First-principles data

When a V_{Ba}⁰ center (next to 8 Si and 4 Zn) in ZnBa2Si3 [Fmmm] (24-site supercell) is calculated with OFR2, the mean density of states in a window of roughly ±0.4 eV centred on E_F is 0.327 states/eV per atom.
We ran LDA on a sheet of GaNi3Te2 [P63/mmc] (4L) and found that its theoretical VBM–CBM gap is 0.00 eV.
When a (110) film of Sr2Ir (about 8 Å thick, with Co for the outermost Ir) is calculated with PBEsol+SOC, the E_vac − E_F is 2.77 eV.
We ran r²SCAN on W3TaSSe7 [Cm] (remark: doubtful: the cell's symmetry or starting geometry may have kept it from a lower structure) and found that its mean density of states in a window of roughly ±0.4 eV centred on E_F is 0.247 states/eV per atom.